Crystal  Case  Theory  Remark  Result
HBr on clean β-Ga2O3(010)  adsorbed as the whole molecule, 0.73 per square nanometre  RPBE-D3//r2SCAN+rVV10  not checked against measurements; the surface is metastable, as it has a lower form; at best metastable, as a reacted form is lower in r2SCAN+rVV10  adsorption energy E_ads (negative = exothermic) -0.54 eV
first transition state in the aqueous cleavage of the Si-N bond of Si(NHSiH3)2(NH2)-NH2 (a cluster model of silicon nitride) by water (helped by H2PO4⁻)  3 further explicit waters, etchant at 1 mol/L, associative path; at this point: Si-O forms  ωB97M-V/SMD//B3LYP-D4  -  Si(central)–N(leaving) Wiberg index 0.52; charge of the central Si in Knizia's intrinsic atomic orbital scheme 1.72 e; intrinsic atomic orbital (IAO) charge of the departing nitrogen -0.77 e; Wiberg index of the developing Si···O bond 0.25